DFT results

| formula | case | functional | remark | result |
|---|---|---|---|---|
| MoO2I2 on Mo(321) with 5.4 preadsorbed I atoms per nm² | 1.11 nm² cell | RPBE//rev-vdW-DF2 | the same calculation in rev-vdW-DF2 missed its lab check on clean surfaces; the layer rearranges into a higher form than its reference, and a lower one may exist; it may split as it lands | weakening of adsorption relative to the clean surface (positive if weaker) 3.78 eV |
| Al2O3 on cation-terminated In0.5Ga0.5As(001) | Al atom (bonded to 4 O at 1.71 to 1.81 Å; 1.9 Å from the defect's centre; 1.9 Å into the amorphous Al2O3 from the interface) at an O vacancy (charge +2; at the interface) in a stack | hybrid DFT (HSE06) | one small model of the interface; the alloy is an ordered stand-in | IAO-derived net atomic charge q(Al) in the ground state 1.35 e |